Simulation summary

An O atom (bonded to 1 In, 1 Ga and 1 Zn at 1.83 to 2.05 Å) in InGaZnO4 (amorphous, low density, 4.75 g/cm³) (pristine structure from quench run 1) was studied in r²SCAN (remark: such values missed their lab check; a learned potential made the glass), where its electric quadrupole coupling constant C_Q of the O-17 nucleus equals 4.46 MHz and its η (EFG) equals 0.31.